Relaxed structures from a DFT study of an N vacancy near the interface of Al2O3 on GaN(0001)

They can include metastable forms and reference structures, such as a clean host or a free molecule. Learned potentials proposed many of the starting structures, and made any amorphous part.

A reaction's end (Al52Ga75H5N74O79, charge +2), relaxed in r2SCAN:
285
Lattice="11.4785 0 0 -0.4415 11.47 0 -0.3313 -0.3754 23.6772" pbc="T T T"
N 5.551 3.24 0
N 7.875 5.504 0.024
N 0.79 10.092 0.034
N 8.753 2.462 0.074
N 2.526 4.012 0.081
N 10.954 4.791 0.107
N 4.754 6.276 0.149
N 6.973 8.58 0.134
N 6.536 0.186 0.23
N 0.331 1.697 0.188
N 1.685 7.069 0.246
N 3.906 9.374 0.179
Ga 7.335 3.722 0.293
N 10.037 7.829 0.29
N 9.149 10.903 0.279
Ga 6.572 6.787 0.636
Ga 5.146 1.477 0.676
Ga 2.154 2.199 0.698
Ga 4.293 4.49 0.743
Ga 2.538 10.632 0.733
Ga 8.296 0.744 0.839
Ga 10.482 3.024 0.761
Ga 1.224 5.251 0.789
Ga 9.593 6 0.797
Ga 3.48 7.586 0.798
Ga 0.339 8.363 0.824
Ga 5.661 9.84 0.804
Ga 10.967 11.344 0.786
Ga 8.695 9.097 0.866
H 6.152 5.648 2.331
N 5.199 1.462 2.671
N 2.105 2.205 2.671
N 10.482 2.981 2.715
N 4.339 4.503 2.724
N 1.246 5.266 2.735
N 6.524 6.553 2.67
N 3.419 7.582 2.745
N 5.642 9.844 2.748
N 2.538 10.633 2.703
N 10.945 11.376 2.731
N 8.275 0.74 2.771
N 9.621 5.99 2.751
N 0.336 8.333 2.761
N 8.707 9.083 2.795
Ga 6.508 0.197 3.378
Ga 3.42 0.942 3.355
Ga 0.344 1.694 3.366
Ga 8.714 2.525 3.415
Ga 5.636 3.208 3.389
Ga 2.543 3.964 3.371
Ga 10.974 4.742 3.398
Ga 7.951 5.331 3.441
Ga 1.647 7.054 3.399
Ga 10.052 7.795 3.4
Ga 6.973 8.673 3.446
Ga 3.849 9.372 3.382
Ga 0.789 10.115 3.404
Ga 9.181 10.908 3.401
Ga 4.626 6.294 3.456
N 6.519 0.168 5.315
N 3.425 0.935 5.303
N 0.345 1.688 5.315
N 5.653 3.22 5.316
N 2.545 3.979 5.319
N 10.95 4.742 5.342
N 7.86 5.495 5.348
N 1.662 7.04 5.34
N 10.059 7.797 5.338
N 6.958 8.561 5.336
N 3.861 9.353 5.322
N 0.78 10.103 5.341
N 9.177 10.871 5.337
N 8.741 2.462 5.351
N 4.747 6.29 5.35
Ga 11.389 -0.089 6.003
Ga 8.287 0.666 5.984
Ga 5.184 1.428 5.971
Ga 2.101 2.194 5.988
Ga 10.52 2.958 6.003
Ga 7.414 3.718 6.011
Ga 4.306 4.487 5.963
Ga 1.23 5.257 6.005
Ga 9.632 6.018 5.998
Ga 6.532 6.775 5.972
Ga 3.412 7.579 5.989
Ga 0.343 8.32 5.999
Ga 8.754 9.082 5.99
Ga 5.62 9.863 5.98
Ga 2.537 10.629 5.987
N -0.076 -0.101 7.948
N 8.293 0.661 7.921
N 5.177 1.442 7.902
N 2.096 2.194 7.937
N 10.521 2.946 7.95
N 7.416 3.729 7.932
N 4.315 4.503 7.885
N 9.611 6.014 7.93
N 6.543 6.805 7.897
N 3.423 7.571 7.915
N 0.346 8.308 7.942
N 8.762 9.083 7.923
N 5.633 9.872 7.909
N 2.533 10.624 7.925
N 1.22 5.255 7.963
Ga 5.634 3.223 8.531
Ga 4.768 6.297 8.506
Ga 6.979 8.609 8.532
Ga 6.513 0.195 8.574
Ga 3.421 0.926 8.598
Ga 0.351 1.66 8.644
Ga 8.744 2.439 8.566
Ga 2.569 3.97 8.561
Ga 10.909 4.741 8.6
Ga 7.846 5.523 8.581
Ga 1.673 7.052 8.595
Ga 10.068 7.784 8.602
Ga 3.861 9.362 8.559
Ga 0.789 10.079 8.624
Ga 9.195 10.873 8.593
N 5.633 3.248 10.444
N 4.782 6.319 10.417
N 6.489 0.245 10.512
N 3.4 0.923 10.544
N 8.744 2.444 10.493
N 2.602 3.971 10.511
N 7.816 5.53 10.529
N 10.071 7.751 10.545
N 6.991 8.659 10.453
N 3.855 9.373 10.488
N 9.218 10.882 10.53
N 0.349 1.631 10.63
N 10.879 4.74 10.563
N 1.698 7.027 10.566
N 0.802 10.017 10.58
Ga 1.229 5.214 11.014
Ga 7.397 3.714 11.06
Ga 4.379 4.555 11.078
Ga 6.511 6.862 11.085
Ga 3.49 7.584 11.098
Ga 8.774 9.107 11.102
Ga 5.636 9.917 11.07
Ga 8.281 0.662 11.194
Ga 5.146 1.516 11.183
Ga 2.126 2.209 11.216
Ga 10.48 2.923 11.153
Ga 2.538 10.61 11.215
Ga 9.539 6.018 11.283
Ga 0.341 8.238 11.262
Ga -0.51 11.269 11.306
H 8.313 0.599 12.726
O 1.117 5.034 12.841
O 6.585 7.386 12.841
O 7.325 3.366 12.879
O 4.792 4.79 12.907
O 3.881 7.502 12.896
O 9.077 8.967 12.927
O 5.34 9.992 12.88
O 4.783 1.947 12.951
O 1.831 2.456 13.051
O 10.402 3.007 13.083
O 9.036 6.136 13.131
O -0.247 10.717 13.098
O 2.561 10.842 13.092
O 0.23 7.862 13.163
Al 5.61 3.319 13.737
Al 8.142 7.677 13.667
Al 0.513 3.598 13.793
Al 5.294 8.379 13.81
Al 8.739 2.903 13.884
Al 4.03 6.059 13.924
Al 0.849 6.389 13.935
Al 4.172 10.892 13.932
Al 10.574 9.208 14.071
Al 1.137 11.152 14.304
Al 2.847 2.411 14.524
O 8.661 1.339 14.761
O -0.284 5.243 14.82
O 2.429 6.205 14.769
Al 9.349 5.739 14.9
O 6.966 8.625 14.858
O 5.541 0.468 15.004
O 4.109 3.631 14.974
O 4.245 9.42 14.969
O 5.083 6.855 15.07
O 9.66 7.626 15.098
O 0.417 0.793 15.179
O 3.043 0.755 15.219
O 6.645 2.986 15.224
O 8.988 4.019 15.184
O 0.723 9.64 15.233
O 9.446 10.243 15.224
Al 10.145 0.498 15.377
O 1.356 3.159 15.371
Al 7.025 1.183 15.583
O 7.544 5.952 15.642
Al 7.956 9.648 15.944
Al 6.505 7.32 16.122
Al 7.47 4.23 16.269
Al 4.503 0.843 16.48
Al 2.423 6.496 16.514
Al 0.62 1.975 16.629
Al -0.152 5.054 16.617
O 7.258 11.105 16.564
Al 4.344 3.979 16.697
Al 4.07 9.163 16.655
O 10.331 1.412 16.87
O 0.758 6.468 16.933
O 2.587 8.221 16.863
Al 0.99 9.125 16.888
O 9.742 5.832 16.963
Al 9.63 7.619 16.996
O 7.98 8.278 17.087
O 6.14 1.454 17.2
O 3.811 2.381 17.24
O 5.919 4.551 17.332
O 5.331 8.066 17.349
O 3.241 5.222 17.424
O 10.787 8.896 17.432
O -0.042 3.547 17.515
O 3.974 10.761 17.457
O 8.497 3.828 17.77
Al 9.562 2.471 18.022
Al 7.141 0.388 18.072
O 1.53 1.418 18.131
O 1.568 9.871 18.481
Al 9.071 5.375 18.669
O 8.477 1.212 18.778
Al 3.217 2.303 18.888
O 9.701 7.232 19.013
Al 5.88 4.656 19.131
Al 5.07 7.692 19.056
Al 10.271 9.299 19.102
Al 1.531 -0.018 19.215
O 2.119 3.687 19.344
Al 4.088 10.669 19.345
O 5.903 10.818 19.253
O -0.624 11.021 19.296
Al 0.297 3.473 19.386
Al 2.922 5.325 19.355
O 4.649 6.025 19.438
O 3.752 8.826 19.446
O 8.688 10.133 19.353
O 10.556 2.199 19.514
O 10.695 4.961 19.48
O 1.677 6.652 19.472
Al 9.864 0.495 19.649
O 3.392 0.621 19.607
O 4.8 3.288 19.628
Al 1.945 8.455 19.647
O 7.518 5.228 19.667
Al -0.189 6.677 19.81
Al 7.112 9.705 19.844
O 6.5 8.108 19.931
O 0.115 8.519 20.084
O 1.577 -0.267 21.145
O 0.537 3.614 21.319
O 3.042 5.132 21.296
O 3.986 10.644 21.332
O 9.335 0.627 21.397
O 6.737 2.157 21.404
Al 5.2 2.963 21.434
O 5.808 4.776 21.541
Al 7.607 5.148 21.538
O 2.039 8.659 21.474
O 3.421 2.301 21.565
O 8.963 3.874 21.553
O 10.797 6.334 21.564
O 7.236 9.776 21.624
Al 3.167 0.469 21.663
O 8.016 6.922 21.722
O 4.837 7.655 21.748
Al 8.395 2.132 21.821
Al 6.632 8.089 21.847
O 10.021 9.264 21.752
Al 0.473 9.595 21.752
Al 2.233 3.645 21.859
Al 10.615 4.537 21.885
Al 4.472 5.909 21.941
Al 3.666 9.019 21.989
Al 9.631 7.529 22.133
Al 8.764 10.481 22.129
H -0.016 1.304 22.843
H 6.232 -0.221 22.885
H 1.345 6.723 22.902
N 3.088 0.52 23.655

A reaction's end (Al52Ga75H5N74O79, charge +2), relaxed in r2SCAN:
285
Lattice="11.4785 0 0 -0.4415 11.47 0 -0.3313 -0.3754 23.6772" pbc="T T T"
N 0.77 10.075 0.024
N 8.744 2.451 0.076
N 2.534 3.999 0.093
N 10.95 4.785 0.116
N 7.85 5.488 0.07
N 6.547 0.145 0.185
N 0.321 1.69 0.192
N 4.747 6.253 0.174
N 1.676 7.054 0.246
N 6.96 8.539 0.15
N 3.899 9.36 0.175
Ga 7.315 3.706 0.268
N 10.026 7.818 0.292
N 9.142 10.89 0.276
Ga 5.126 1.403 0.547
Ga 2.15 2.186 0.687
Ga 2.519 10.603 0.715
Ga 8.289 0.728 0.821
Ga 10.471 3.019 0.755
Ga 4.312 4.468 0.767
Ga 1.226 5.236 0.799
Ga 9.578 5.991 0.797
Ga 6.542 6.747 0.771
Ga 3.471 7.572 0.799
Ga 0.329 8.346 0.82
Ga 5.661 9.809 0.811
Ga 10.957 11.332 0.784
Ga 8.677 9.081 0.876
N 5.092 1.264 2.546
N 2.113 2.205 2.666
N 10.471 2.992 2.717
N 4.396 4.481 2.742
N 1.258 5.246 2.746
N 6.535 6.8 2.741
N 3.427 7.569 2.74
N 2.501 10.581 2.686
N 10.943 11.385 2.732
N 8.262 0.735 2.759
H 5.025 2.257 2.753
N 9.616 6.003 2.756
N 0.34 8.313 2.758
N 8.718 9.105 2.803
N 5.64 9.865 2.752
Ga 6.509 0.176 3.379
Ga 3.338 0.864 3.351
Ga 0.355 1.7 3.363
Ga 2.594 3.962 3.382
Ga 10.97 4.756 3.408
Ga 7.887 5.618 3.44
Ga 4.745 6.331 3.375
Ga 1.669 7.042 3.398
Ga 10.059 7.821 3.399
Ga 6.955 8.603 3.419
Ga 3.855 9.361 3.37
Ga 0.768 10.093 3.402
Ga 9.183 10.89 3.401
Ga 8.798 2.426 3.463
Ga 6.05 3.744 3.485
N 6.523 0.204 5.307
N 3.432 0.947 5.288
N 0.355 1.706 5.312
N 5.698 3.277 5.313
N 2.562 3.991 5.325
N 10.958 4.76 5.349
N 4.768 6.31 5.316
N 1.67 7.052 5.339
N 10.068 7.822 5.34
N 3.869 9.37 5.314
N 0.785 10.117 5.34
N 9.184 10.899 5.339
N 8.756 2.485 5.365
N 7.868 5.543 5.359
N 6.97 8.608 5.35
Ga 5.194 1.472 5.934
Ga -0.083 -0.074 6.004
Ga 8.289 0.678 5.996
Ga 2.114 2.209 5.987
Ga 10.545 2.979 6.017
Ga 7.452 3.762 6.044
Ga 4.317 4.526 5.957
Ga 1.244 5.273 6.005
Ga 9.648 6.047 6.004
Ga 6.528 6.829 5.987
Ga 3.431 7.586 5.967
Ga 0.354 8.333 6
Ga 8.752 9.106 5.99
Ga 5.63 9.886 5.971
Ga 2.547 10.636 5.986
N -0.068 -0.084 7.949
N 8.3 0.681 7.926
N 5.185 1.472 7.874
N 2.106 2.21 7.934
N 7.436 3.754 7.95
N 4.326 4.525 7.881
N 9.623 6.034 7.934
N 6.551 6.829 7.91
N 3.434 7.586 7.903
N 0.357 8.324 7.943
N 8.774 9.104 7.928
N 5.638 9.898 7.905
N 2.541 10.642 7.922
N 10.533 2.962 7.956
N 1.23 5.269 7.963
Ga 5.642 3.245 8.526
Ga 4.775 6.317 8.509
Ga 6.986 8.636 8.533
Ga 6.513 0.219 8.566
Ga 3.434 0.944 8.588
Ga 0.364 1.674 8.649
Ga 8.757 2.455 8.578
Ga 2.581 3.986 8.559
Ga 10.92 4.76 8.604
Ga 7.858 5.553 8.592
Ga 1.686 7.068 8.59
Ga 10.078 7.806 8.605
Ga 3.869 9.376 8.552
Ga 0.799 10.095 8.624
Ga 9.205 10.89 8.597
N 5.641 3.263 10.439
N 4.788 6.332 10.419
N 6.493 0.261 10.503
N 3.409 0.937 10.535
N 8.752 2.458 10.5
N 2.611 3.983 10.509
N 7.824 5.546 10.535
N 10.079 7.766 10.547
N 6.997 8.677 10.455
N 3.861 9.385 10.482
N 9.225 10.898 10.534
N 0.358 1.645 10.632
N 10.887 4.753 10.565
N 1.705 7.04 10.563
N 0.809 10.031 10.579
Ga 1.237 5.227 11.013
Ga 7.402 3.73 11.063
Ga 4.386 4.568 11.078
Ga 6.517 6.879 11.084
Ga 3.496 7.598 11.098
Ga 8.78 9.121 11.106
Ga 5.64 9.933 11.067
Ga 8.284 0.674 11.194
Ga 5.154 1.529 11.177
Ga 2.136 2.222 11.217
Ga 10.489 2.936 11.157
Ga 2.546 10.623 11.21
Ga 9.547 6.033 11.286
Ga 0.349 8.25 11.262
Ga -0.502 11.281 11.309
H 8.302 0.606 12.726
O 1.117 5.039 12.839
O 6.59 7.394 12.841
O 4.795 1.944 12.945
O 7.326 3.373 12.88
O 4.791 4.792 12.91
O 3.884 7.511 12.895
O 9.081 8.972 12.929
O 5.345 10 12.877
O 1.835 2.464 13.052
O 10.403 3.01 13.085
O 9.039 6.138 13.131
O -0.243 10.721 13.099
O 2.563 10.848 13.087
O 0.233 7.866 13.163
Al 5.61 3.318 13.738
Al 8.147 7.681 13.669
Al 0.512 3.605 13.795
Al 5.3 8.386 13.809
Al 8.738 2.901 13.885
Al 4.033 6.067 13.921
Al 0.849 6.391 13.936
Al 4.174 10.896 13.93
Al 10.578 9.212 14.071
Al 1.14 11.153 14.307
Al 2.839 2.411 14.533
O 8.661 1.335 14.759
O -0.284 5.242 14.819
O 2.432 6.203 14.766
Al 9.348 5.736 14.898
O 6.968 8.626 14.86
O 5.539 0.469 15.006
O 4.111 3.62 14.974
O 4.247 9.423 14.966
O 5.086 6.859 15.068
O 9.656 7.621 15.098
O 0.416 0.793 15.181
O 3.039 0.752 15.218
O 6.649 2.981 15.223
O 8.988 4.017 15.184
O 0.721 9.638 15.232
O 9.448 10.241 15.227
Al 10.144 0.497 15.378
O 1.35 3.161 15.375
Al 7.025 1.179 15.587
O 7.544 5.949 15.644
Al 7.959 9.646 15.948
Al 6.506 7.319 16.123
Al 7.469 4.226 16.269
Al 4.502 0.837 16.482
Al 2.424 6.489 16.512
Al 0.613 1.975 16.631
Al -0.152 5.05 16.617
O 7.258 11.102 16.566
Al 4.34 3.97 16.697
Al 4.071 9.157 16.651
O 10.326 1.413 16.87
O 0.756 6.469 16.924
O 2.589 8.213 16.856
Al 0.986 9.108 16.884
O 9.742 5.824 16.966
Al 9.626 7.609 16.992
O 7.979 8.275 17.088
O 6.138 1.446 17.204
O 3.805 2.373 17.24
O 5.917 4.542 17.326
O 3.234 5.21 17.421
O 5.332 8.062 17.351
O 10.782 8.882 17.43
O -0.044 3.545 17.52
O 3.972 10.754 17.456
O 8.494 3.823 17.771
Al 9.557 2.465 18.027
Al 7.136 0.376 18.076
O 1.524 1.412 18.129
O 1.563 9.858 18.474
Al 9.065 5.368 18.673
O 8.472 1.204 18.78
Al 3.204 2.294 18.885
O 9.693 7.222 19.017
Al 5.875 4.648 19.123
Al 5.066 7.678 19.056
Al 10.257 9.284 19.098
Al 1.514 -0.033 19.199
O 2.114 3.68 19.346
Al 4.081 10.654 19.342
O 5.898 10.803 19.256
O -0.641 11.009 19.267
Al 0.292 3.467 19.392
Al 2.921 5.317 19.36
O 4.647 6.01 19.424
O 3.746 8.811 19.443
O 8.674 10.12 19.365
O 10.551 2.19 19.519
O 10.687 4.952 19.489
O 1.67 6.64 19.473
Al 9.855 0.483 19.649
O 3.381 0.609 19.603
O 4.798 3.277 19.622
Al 1.939 8.444 19.644
O 7.511 5.213 19.67
Al -0.196 6.669 19.814
O 6.491 8.087 19.942
Al 7.099 9.683 19.855
O 0.108 8.511 20.079
O 1.551 -0.286 21.12
O 0.535 3.609 21.328
O 3.047 5.122 21.304
O 3.971 10.629 21.321
O 9.326 0.614 21.398
O 6.734 2.153 21.405
Al 5.191 2.952 21.42
Al 7.594 5.137 21.541
O 2.03 8.649 21.472
Al 3.14 0.452 21.628
O 3.411 2.288 21.555
O 8.956 3.869 21.567
O 5.801 4.759 21.553
O 10.794 6.328 21.57
O 7.225 9.753 21.635
O 8.009 6.899 21.73
O 10.01 9.248 21.745
Al 0.459 9.578 21.742
Al 8.393 2.122 21.819
O 4.824 7.635 21.754
Al 2.234 3.639 21.868
Al 10.612 4.533 21.892
Al 6.621 8.061 21.876
Al 4.471 5.892 21.977
Al 3.658 9.004 21.987
Al 9.619 7.517 22.137
Al 8.755 10.463 22.126
H 6.284 -0.303 22.845
H -0.028 1.297 22.847
H 1.336 6.704 22.902
N 3.047 0.487 23.607
N 5.206 2.824 23.672

A reaction's end (Al52Ga75H5N74O79, charge +2), relaxed in r2SCAN:
285
Lattice="11.4785 0 0 -0.4415 11.47 0 -0.3313 -0.3754 23.6772" pbc="T T T"
N 0.785 10.089 0.03
N 8.752 2.455 0.072
N 2.519 4.008 0.079
N 10.947 4.791 0.106
N 7.854 5.497 0.055
N 6.533 0.174 0.228
N 0.326 1.694 0.188
Ga 7.318 3.711 0.196
N 4.742 6.266 0.167
N 1.681 7.067 0.243
N 6.961 8.546 0.151
N 3.903 9.369 0.18
N 10.034 7.826 0.29
N 9.147 10.894 0.277
Ga 5.14 1.463 0.661
Ga 2.151 2.197 0.692
Ga 10.479 3.024 0.749
Ga 4.289 4.485 0.746
Ga 2.536 10.623 0.729
Ga 8.293 0.733 0.826
Ga 1.219 5.251 0.784
Ga 9.579 5.998 0.787
Ga 6.54 6.747 0.761
Ga 3.475 7.582 0.807
Ga 0.337 8.359 0.82
Ga 5.664 9.822 0.816
Ga 10.963 11.337 0.785
Ga 8.68 9.084 0.874
N 5.195 1.443 2.661
N 2.113 2.21 2.669
N 10.491 2.989 2.71
N 4.317 4.499 2.715
N 1.225 5.271 2.732
N 9.612 6.007 2.746
N 6.531 6.765 2.73
N 3.441 7.563 2.748
N 2.54 10.622 2.699
N 10.949 11.382 2.732
N 8.275 0.723 2.762
N 0.354 8.333 2.757
N 8.718 9.095 2.801
N 5.649 9.857 2.755
H 7.486 3.732 2.987
Ga 6.508 0.176 3.382
Ga 3.407 0.919 3.35
Ga 0.366 1.691 3.363
Ga 5.455 3.161 3.42
Ga 2.521 3.984 3.369
Ga 10.954 4.759 3.402
Ga 7.887 5.646 3.445
Ga 4.754 6.287 3.378
Ga 1.674 7.053 3.395
Ga 10.072 7.825 3.393
Ga 6.954 8.586 3.412
Ga 3.865 9.358 3.374
Ga 0.794 10.114 3.401
Ga 9.187 10.88 3.399
Ga 8.834 2.402 3.454
N 6.521 0.181 5.318
N 3.427 0.939 5.299
N 0.347 1.697 5.312
N 8.745 2.47 5.349
N 5.648 3.224 5.305
N 2.543 3.985 5.317
N 10.946 4.749 5.343
N 7.851 5.516 5.334
N 4.76 6.292 5.316
N 1.664 7.043 5.336
N 10.062 7.806 5.335
N 6.967 8.585 5.344
N 3.867 9.358 5.318
N 0.782 10.108 5.339
N 9.182 10.884 5.338
Ga 11.392 -0.084 6.002
Ga 8.286 0.662 5.993
Ga 5.184 1.425 5.977
Ga 2.106 2.201 5.987
Ga 10.531 2.969 6.012
Ga 7.412 3.737 5.983
Ga 4.303 4.516 5.955
Ga 1.23 5.267 6.003
Ga 9.633 6.03 5.997
Ga 6.517 6.807 5.981
Ga 3.426 7.574 5.964
Ga 0.348 8.324 5.996
Ga 8.747 9.092 5.985
Ga 5.63 9.865 5.973
Ga 2.542 10.626 5.984
N -0.074 -0.095 7.947
N 8.294 0.668 7.924
N 5.177 1.45 7.902
N 2.098 2.199 7.935
N 7.416 3.738 7.907
N 4.316 4.51 7.878
N 9.61 6.02 7.926
N 6.543 6.813 7.903
N 3.427 7.574 7.901
N 0.348 8.312 7.939
N 8.767 9.091 7.923
N 5.634 9.881 7.908
N 2.534 10.629 7.922
N 10.522 2.952 7.95
N 1.22 5.259 7.96
Ga 5.635 3.232 8.523
Ga 4.767 6.304 8.505
Ga 6.981 8.619 8.53
Ga 6.513 0.199 8.575
Ga 3.421 0.929 8.597
Ga 0.353 1.665 8.645
Ga 8.741 2.449 8.56
Ga 2.571 3.976 8.557
Ga 10.91 4.75 8.598
Ga 7.845 5.529 8.576
Ga 1.678 7.058 8.587
Ga 10.069 7.792 8.599
Ga 3.863 9.363 8.551
Ga 0.792 10.083 8.622
Ga 9.199 10.878 8.593
N 5.635 3.254 10.436
N 4.782 6.322 10.415
N 6.49 0.249 10.511
N 3.401 0.926 10.541
N 8.743 2.452 10.486
N 2.604 3.974 10.508
N 7.817 5.533 10.524
N 10.072 7.755 10.542
N 6.992 8.665 10.452
N 3.855 9.376 10.483
N 9.219 10.888 10.531
N 0.35 1.636 10.629
N 10.88 4.745 10.56
N 1.699 7.031 10.56
N 0.802 10.021 10.578
Ga 1.23 5.218 11.01
Ga 10.48 2.928 11.15
Ga 7.396 3.72 11.059
Ga 4.38 4.558 11.076
Ga 6.511 6.867 11.08
Ga 3.49 7.589 11.096
Ga 8.775 9.111 11.101
Ga 5.635 9.921 11.068
Ga 8.282 0.669 11.19
Ga 5.148 1.52 11.178
Ga 2.127 2.212 11.215
Ga 2.539 10.612 11.212
Ga 9.539 6.022 11.279
Ga 0.342 8.24 11.258
Ga -0.508 11.272 11.307
H 8.319 0.616 12.722
O 1.115 5.033 12.837
O 6.585 7.387 12.838
O 4.787 1.942 12.945
O 7.323 3.367 12.876
O 4.788 4.788 12.907
O 3.88 7.505 12.893
O 9.077 8.967 12.925
O 5.34 9.995 12.878
O 1.83 2.455 13.05
O 10.4 3.006 13.079
O 9.035 6.134 13.127
O -0.247 10.716 13.098
O 2.559 10.841 13.089
O 0.23 7.861 13.16
Al 5.607 3.315 13.736
Al 8.142 7.676 13.664
Al 0.511 3.598 13.791
Al 5.295 8.382 13.808
Al 8.736 2.899 13.882
Al 4.03 6.062 13.921
Al 0.847 6.387 13.932
Al 4.17 10.893 13.932
Al 10.574 9.206 14.069
Al 1.137 11.147 14.305
Al 2.842 2.406 14.526
O 8.661 1.335 14.761
O -0.285 5.24 14.818
O 2.428 6.202 14.765
Al 9.348 5.736 14.896
O 6.966 8.623 14.856
O 5.54 0.467 15.004
O 4.109 3.619 14.972
O 4.245 9.42 14.968
O 5.082 6.855 15.067
O 9.658 7.622 15.094
O 3.042 0.749 15.217
O 0.417 0.789 15.183
O 6.646 2.98 15.221
O 8.986 4.016 15.18
O 0.721 9.634 15.231
O 9.446 10.24 15.223
Al 10.144 0.495 15.378
O 1.353 3.156 15.369
Al 7.025 1.179 15.584
O 7.542 5.949 15.639
Al 7.957 9.644 15.943
Al 6.504 7.318 16.121
Al 7.468 4.226 16.265
Al 4.503 0.838 16.481
Al 2.421 6.492 16.511
Al 0.616 1.974 16.63
Al -0.152 5.053 16.617
O 7.258 11.1 16.564
Al 4.338 3.973 16.694
Al 4.072 9.159 16.654
O 10.327 1.412 16.871
O 0.755 6.472 16.928
O 2.588 8.216 16.859
Al 0.988 9.116 16.886
O 9.74 5.827 16.96
Al 9.63 7.614 16.992
O 7.979 8.274 17.084
O 6.14 1.447 17.202
O 3.808 2.375 17.241
O 5.916 4.544 17.324
O 5.333 8.063 17.35
O 3.233 5.213 17.419
O 10.783 8.892 17.429
O -0.037 3.547 17.515
O 3.976 10.756 17.457
O 8.494 3.825 17.767
Al 9.553 2.465 18.024
Al 7.137 0.375 18.073
O 1.526 1.416 18.134
O 1.567 9.865 18.477
Al 9.068 5.372 18.667
O 8.47 1.205 18.782
Al 3.21 2.296 18.887
O 9.699 7.227 19.01
Al 5.876 4.653 19.122
Al 5.07 7.685 19.058
Al 10.265 9.292 19.1
Al 1.527 -0.025 19.211
O 2.118 3.683 19.348
Al 4.086 10.661 19.346
O 5.902 10.809 19.259
O -0.629 11.015 19.286
Al 0.294 3.47 19.385
Al 2.922 5.322 19.356
O 4.648 6.016 19.422
O 3.75 8.819 19.444
O 8.681 10.125 19.361
O 10.549 2.196 19.515
O 10.691 4.957 19.479
O 1.675 6.646 19.471
Al 9.86 0.486 19.646
O 3.389 0.614 19.604
O 4.804 3.28 19.626
Al 1.944 8.45 19.646
O 7.514 5.222 19.664
Al -0.191 6.674 19.808
O 6.495 8.094 19.942
Al 7.106 9.69 19.857
O 0.113 8.514 20.079
O 1.569 -0.272 21.139
O 0.531 3.613 21.318
O 3.048 5.128 21.299
O 3.98 10.638 21.331
O 9.332 0.618 21.395
O 6.742 2.187 21.435
Al 5.186 2.966 21.429
O 5.803 4.775 21.547
Al 7.598 5.152 21.532
O 2.035 8.657 21.473
O 3.412 2.295 21.557
O 8.96 3.877 21.557
O 10.797 6.334 21.562
O 7.232 9.761 21.636
Al 3.16 0.463 21.658
O 8.017 6.913 21.724
O 10.021 9.258 21.748
Al 0.47 9.59 21.749
Al 8.41 2.128 21.814
O 4.827 7.646 21.752
Al 2.229 3.644 21.857
Al 10.614 4.54 21.883
Al 6.624 8.071 21.877
Al 4.47 5.905 21.971
Al 3.663 9.013 21.993
Al 9.628 7.526 22.134
Al 8.761 10.47 22.129
H -0.018 1.298 22.843
H 6.229 -0.242 22.883
H 1.347 6.722 22.899
N 3.08 0.513 23.65
N 5.201 2.851 23.673
